Computed values

formula; case; functional; remark; distance between the projectile and the closest atom at time 41.4 fs [Å]
clean (110)-oriented tungsten surface; one impact of a neutral 5 eV F atom, arriving at 90° to the surface plane, directed at a point 0.1 Å from the highest tungsten atom, line of approach 0.10 Å from top W and 1.48 Å from W 2.1 Å down from the top, target at 0 K, depths beneath the host's outermost atom, negative toward the vacuum; r²SCAN molecular dynamics; one trajectory, not a mean; 3.09